With BEEF-vdW, we obtain for delafossite PdCoO2 (space group R-3m) a density of states within about 0.2 eV of the Fermi level of 0.180 states/eV per atom and a mean Fermi velocity of 4.710 10⁵ m/s.
With LDA, we obtain for a (110) film of RuB2 (about 7 Å thick, with P for the outermost B) a density of states within about 0.2 eV of the Fermi level of 0.463 states/eV per atom.